compound  system  functional  remark  result
Pd_Rh in RhSi(011) (structure type MnP, Si termination, depth 0.8 Å)  axes b < a < c  rev-vdW-DF2  -  h_Pd above the clean-surface top atomic plane -0.63 Å; distance of Pd from the ideal lattice position 0.17 Å; minimum Pd–Si interatomic distance 2.41 Å; minimum Pd–Rh interatomic distance 2.78 Å; net charge on palladium (Bader partitioning) -0.58 e; maximum relaxation distance of any host atom 0.10 Å
single Pd_Si substitution 0.3 Å below the Si-terminated (021) surface of C49-TiSi2  axes a < c < b  rev-vdW-DF2  the real surface would probably be partly covered by its own adatoms  h_Pd above the clean-surface top atomic plane -0.31 Å; distance of Pd from the ideal lattice position 0.42 Å; minimum Pd–Si interatomic distance 2.55 Å; minimum Pd–Ti interatomic distance 2.64 Å; net charge on palladium (Bader partitioning) -0.62 e; maximum relaxation distance of any host atom 0.25 Å
Pd substituting for one Rh atom 2.2 Å beneath the stepped Rh(211) surface  -  rev-vdW-DF2  -  h_Pd above the clean-surface top atomic plane -2.26 Å; distance of Pd from the ideal lattice position 0.03 Å; minimum Pd–Rh interatomic distance 2.65 Å; net charge on palladium (Bader partitioning) -0.06 e; maximum relaxation distance of any host atom 0.02 Å
Si-terminated IrSi(011) slab with Pd substituted at one Si site 1.5 Å below the surface  axes b < a < c  rev-vdW-DF2  a whole plane shifted sideways, so it may depend on the slab's size  h_Pd above the clean-surface top atomic plane -1.61 Å; distance of Pd from the ideal lattice position 0.36 Å; minimum Pd–Si interatomic distance 2.48 Å; minimum Pd–Ir interatomic distance 2.60 Å; net charge on palladium (Bader partitioning) -0.16 e; maximum relaxation distance of any host atom 0.51 Å